{"compound": "TaVO5", "space_group": "I4mm", "method": "PBEsol", "a-axis lattice constant [Å]": 5.099, "unit cell dimension c [Å]": 9.171, "D_calc [g/cm³]": 4.344, "mean nearest-neighbour (NN) spacing [Å]": 1.801, "shortest O–neighbor distance in the first coordination shell [Å]": 1.757, "maximum first-shell O–neighbour separation r_max [Å]": 1.925}
{"compound": "B2 RuHf", "space_group": "Pm-3m", "method": "PBEsol", "c44 [GPa]": 85.51, "Poisson's ratio ν_H in the Hill approximation": 0.291, "longitudinal sound speed in the polycrystalline material [km/s]": 5.024, "transverse acoustic velocity v_T in polycrystalline form [km/s]": 2.726, "elastic Debye temperature θ_D [K]": 356.2}
{"compound": "Sn3PtSe8", "space_group": "P-3m1", "method": "rVV10", "lowest q = 0 optical phonon frequency ν_opt (minus sign if imaginary) [1/cm]": 16.23}
{"compound": "AlB2N3", "space_group": "P-6m2", "method": "PBE+D3(BJ)", "mean atomic volume [Å^3/atom]": 10.7}
{"compound": "ordered Sc0.75In0.25N", "space_group": "C2/m", "system": "biaxial ε_∥ = +0.75%, (001) plane", "method": "PBE", "hole eff. mass (directional harmonic avg.) [m_0]": 0.577, "strain energy E_s [meV per atom]": 1.438, "⟨σ_∥⟩ (tension positive) [GPa]": 2.732}
{"compound": "K2AgAlCl6", "space_group": "Fm-3m", "system": "-0.8% biaxial strain in the (001) plane", "method": "PBE", "D_calc [g/cm³]": 2.728, "mean nearest-neighbour (NN) spacing [Å]": 2.625, "shortest Ag–neighbor distance in the first coordination shell [Å]": 2.689, "maximum first-shell Ag–neighbour separation r_max [Å]": 2.762, "strain along the (001) plane normal [%]": 0.797}
{"compound": "ordered W0.75Mo0.25SeTe", "space_group": "Pm", "method": "r²SCAN+rVV10", "remark": "doubtful: it includes the strain energy of another functional's geometry", "enthalpy of formation [eV/atom]": -0.37}
{"compound": "Al3As2Sb", "space_group": "Imm2", "system": "biaxial ε_∥ = +2%, (001) plane", "method": "PBE+D3(BJ)", "mean atomic volume [Å^3/atom]": 25.2}
{"compound": "InSc3O6", "space_group": "Cm", "method": "PBEsol", "mean distance between the Sc site and its first-shell neighbors [Å]": 2.088}
{"compound": "WMoN2", "space_group": "P-6m2", "system": "-1.2% biaxial strain in the (0001) plane", "method": "PBEsol", "density of states N(E) averaged over approximately E_F ± 0.4 eV [states/eV per atom]": 0.467, "strain energy E_s [meV per atom]": 6.746, "⟨σ_∥⟩ (tension positive) [GPa]": -7.844}
{"compound": "Ag6AlBi", "space_group": "Pmm2", "method": "PBEsol", "density of states N(E) averaged over approximately E_F ± 0.2 eV [states/eV per atom]": 0.285}
{"compound": "HfSiC2", "space_group": "P3m1", "system": "on the lattice of TiSiC2", "method": "r²SCAN", "electron effective mass m* [m_0]": 0.72}